| Compound | Space group | System | Theory | Remark | Result |
|---|---|---|---|---|---|
| La2Pt4Ga3Si | C222 | - | DFT-HSE06 | - | near-Fermi-level density of states (DOS, window half-width ≈ 0.4 eV) 0.407 states/eV per atom |
| Mg2CoWO6 | R3 | neutral Li interstitial, 40-atom cell, from the pure elements | OFR2 | doubtful: it includes the strain energy of another functional's geometry | E_f -0.73 eV |
| Ba3Ga2Pd2 | Immm | (010) facet, 9.8 Å film | DFT-r2SCAN | - | γ_surf 0.63 J/m^2 |
| CdF6Rb2Zn | Fm-3m | mercury substitutional on cadmium, 1 in 4 | DFT-r2SCAN | - | cell parameter a 8.555 Å; average bond length at the dopant site (6 nearest neighbors) 2.281 Å; atomic volume change ΔΩ/Ω_0 1.069 % |
| F6RaSr2 | I4/mmm | neutral hydrogen interstitial defect, 36-atom cell | DFT-r2SCAN | - | total magnetization of the cell 1 Bohr magnetons |
| CoRh2Ru | P4/mmm | (110) facet, 3.7 Å film | MACE-MPA-0 (machine-learned potential) | - | γ_surf 2.28 J/m^2 |
| Rh4Cu | I4/m | (110) surface, 12.6 Å film | DFT-HSE06 | - | theoretical band gap 0.00 eV |
| Al6Ga2Ru | P31m | neutral aluminum-site vacancy (13-fold site), 27-atom cell | DFT-HSE06 | - | near-Fermi-level density of states (DOS, window half-width ≈ 0.4 eV) 0.243 states/eV per atom |
| Ag8Cu | P-1 | - | r2SCAN+D3(BJ)-ATM | doubtful: it includes the strain energy of another functional's geometry | enthalpy of formation 0.05 eV per atom |
| BiSbSeTe2 | Cm | - | HSE06+D3(BJ) | - | theoretical band gap 0.47 eV |
| Au2InSb | P4/mmm | (110) facet, 11.2 Å film | rev-vdW-DF2 | doubtful | workfunction 4.68 eV |
| Nb3AlC | Cmcm | neutral Al-on-Nb antisite (15-fold site), 30-atom cell, from the pure elements | AM05 | doubtful: it includes the strain energy of another functional's geometry | E_f 1.42 eV |
| Ni2Si3V | R3m | neutral nickel-site vacancy (next to 5 Si and 3 V), 24-atom cell | r2SCAN+rVV10 | - | near-Fermi-level density of states (DOS, window half-width ≈ 0.4 eV) 0.477 states/eV per atom |
| CuNi2Ru | R3m | (11-20) facet, 3.8 Å film | DFT-r2SCAN | - | workfunction 4.24 eV |
| Ir4La2MgSi3 | C222 | gold substitutional on iridium (site 2 of 3), 1 in 12 | DFT-PBEsol | - | substitution energy E_sub 1.45 eV |
| Ru3Ti2Y | P4/mmm | - | BLYP | - | near-Fermi-level density of states (DOS, window half-width ≈ 0.2 eV) 0.385 states/eV per atom |